AlCa₂Y (space group P4mm) was studied in r2SCAN meta-GGA, where its color coordinate L* equals 81, its CIELAB a* (+ red, − green) equals 3, its b* value equals 10 and its metric chroma C*_ab equals 10.
Within r²SCAN+rVV10, ordered BaSb₀.₅As₀.₅ (space group Cm) is found to have a color coordinate L* of 65, a CIELAB a* (+ red, − green) of -2, a b* value of 0.00 and a metric chroma C*_ab of 2.
Within r2SCAN meta-GGA, AuNbS₂ (space group P6₃/mmc) is found to have a color coordinate L* of 68, a CIELAB a* (+ red, − green) of 0.00, a b* value of 6 and a metric chroma C*_ab of 6.
Bi₂Th (space group P4/nmm) was studied in r²SCAN+rVV10, where its color coordinate L* equals 75, its CIELAB a* (+ red, − green) equals -3, its b* value equals -3 and its metric chroma C*_ab equals 4.
B₃CaPt₆ (space group Cm) was studied in r2SCAN meta-GGA, where its color coordinate L* equals 80, its CIELAB a* (+ red, − green) equals 2, its b* value equals 4 and its metric chroma C*_ab equals 4.
Within r2SCAN meta-GGA, LaCo2GeB (space group I4mm) is found to have a color coordinate L* of 72, a CIELAB a* (+ red, − green) of 7, a b* value of -3 and a metric chroma C*_ab of 8.
IrLiPt₂ (space group Cmmm) was studied in r2SCAN meta-GGA, where its color coordinate L* equals 89, its CIELAB a* (+ red, − green) equals -1, its b* value equals 4 and its metric chroma C*_ab equals 5.
AlRu₄Sc₅ (space group P4/mmm) was studied in r2SCAN meta-GGA, where its color coordinate L* equals 72, its CIELAB a* (+ red, − green) equals -4, its b* value equals 2 and its metric chroma C*_ab equals 4.
Within r2SCAN meta-GGA, Al₃Cu₂Hf₃ (space group Cmcm) is found to have a color coordinate L* of 75, a CIELAB a* (+ red, − green) of 0.00, a b* value of 12 and a metric chroma C*_ab of 12.
ThCr2Si2-type Co₂NdP₂ was studied in r2SCAN meta-GGA, where its color coordinate L* equals 72, its CIELAB a* (+ red, − green) equals 2, its b* value equals 5 and its metric chroma C*_ab equals 6.
Nb₂TaV (space group P4/mmm) was studied in r2SCAN meta-GGA, where its color coordinate L* equals 80, its CIELAB a* (+ red, − green) equals -1, its b* value equals 3 and its metric chroma C*_ab equals 4.
CrFeIr₆ (space group P4/mmm) was studied in r2SCAN meta-GGA, where its color coordinate L* equals 86, its CIELAB a* (+ red, − green) equals 0.00, its b* value equals -1 and its metric chroma C*_ab equals 1.
AlAuSc (space group Pnma) was studied in r2SCAN meta-GGA, where its color coordinate L* equals 76, its CIELAB a* (+ red, − green) equals 0.00, its b* value equals 5 and its metric chroma C*_ab equals 5.
Within r2SCAN meta-GGA, AlErGe (space group Cmcm) is found to have a color coordinate L* of 77, a CIELAB a* (+ red, − green) of 3, a b* value of -1 and a metric chroma C*_ab of 4.
TiMnCo2 (space group P4/mmm) was studied in r2SCAN meta-GGA, where its color coordinate L* equals 80, its CIELAB a* (+ red, − green) equals -2, its b* value equals -1 and its metric chroma C*_ab equals 2.
Within r2SCAN meta-GGA, Ga₄Ni₈Sc₃ (space group Fm3̄m) is found to have a color coordinate L* of 80, a CIELAB a* (+ red, − green) of 0.00, a b* value of 8 and a metric chroma C*_ab of 8.
delta-NNb was studied in r2SCAN meta-GGA, where its color coordinate L* equals 96, its CIELAB a* (+ red, − green) equals -1, its b* value equals 2 and its metric chroma C*_ab equals 2.
AuPt₄ (space group R3̄m) was studied in r2SCAN meta-GGA, where its color coordinate L* equals 88, its CIELAB a* (+ red, − green) equals 0.00, its b* value equals 3 and its metric chroma C*_ab equals 3.
Ag₂Sb (space group C2/m) was studied in r2SCAN meta-GGA, where its color coordinate L* equals 82, its CIELAB a* (+ red, − green) equals 2, its b* value equals 0.00 and its metric chroma C*_ab equals 2.
Re3Tc (space group P63/mmc) was studied in r2SCAN meta-GGA, where its color coordinate L* equals 80, its CIELAB a* (+ red, − green) equals -1, its b* value equals 0.00 and its metric chroma C*_ab equals 1.
Within r2SCAN meta-GGA, CuSrZn₂ (space group R3m) is found to have a color coordinate L* of 84, a CIELAB a* (+ red, − green) of -4, a b* value of 6 and a metric chroma C*_ab of 8.
N₄O₂Ti₉ (space group P3̄c1) was studied in r2SCAN meta-GGA, where its color coordinate L* equals 75, its CIELAB a* (+ red, − green) equals 0.00, its b* value equals 2 and its metric chroma C*_ab equals 2.
ThRhSiH (space group P4/nmm) was studied in r2SCAN meta-GGA, where its color coordinate L* equals 74, its CIELAB a* (+ red, − green) equals 0.00, its b* value equals 0.00 and its metric chroma C*_ab equals 1.
CNi₂RuZn (space group P4/mmm) was studied in r2SCAN meta-GGA, where its color coordinate L* equals 80, its CIELAB a* (+ red, − green) equals -2, its b* value equals 15 and its metric chroma C*_ab equals 15.
Within r2SCAN meta-GGA, Mo₂TaW (space group Immm) is found to have a color coordinate L* of 80, a CIELAB a* (+ red, − green) of 2, a b* value of -1 and a metric chroma C*_ab of 2.
Within r2SCAN meta-GGA, Ba₃Pt₂Zn₂ (space group Immm) is found to have a color coordinate L* of 76, a CIELAB a* (+ red, − green) of -2, a b* value of 8 and a metric chroma C*_ab of 9.
HfMnRuTa (space group P4mm) was studied in r2SCAN meta-GGA, where its color coordinate L* equals 78, its CIELAB a* (+ red, − green) equals 1, its b* value equals -3 and its metric chroma C*_ab equals 3.
Ir₃Rh₂S₈ (space group C2/m) was studied in r2SCAN meta-GGA, where its color coordinate L* equals 71, its CIELAB a* (+ red, − green) equals 1, its b* value equals -1 and its metric chroma C*_ab equals 2.
Within r2SCAN meta-GGA, NbS (space group I4₁md) is found to have a color coordinate L* of 76, a CIELAB a* (+ red, − green) of -7, a b* value of 0.00 and a metric chroma C*_ab of 7.
Ir₄Sc₅Sn (space group P4/mmm) was studied in r2SCAN meta-GGA, where its color coordinate L* equals 78, its CIELAB a* (+ red, − green) equals 2, its b* value equals 14 and its metric chroma C*_ab equals 14.
Within r2SCAN meta-GGA, MgZn2-type CeOs₂ is found to have a color coordinate L* of 83, a CIELAB a* (+ red, − green) of -1, a b* value of 2 and a metric chroma C*_ab of 2.
Within r2SCAN meta-GGA, Hf₂Pt₂Zr (space group P4/mbm) is found to have a color coordinate L* of 80, a CIELAB a* (+ red, − green) of 0.00, a b* value of 4 and a metric chroma C*_ab of 4.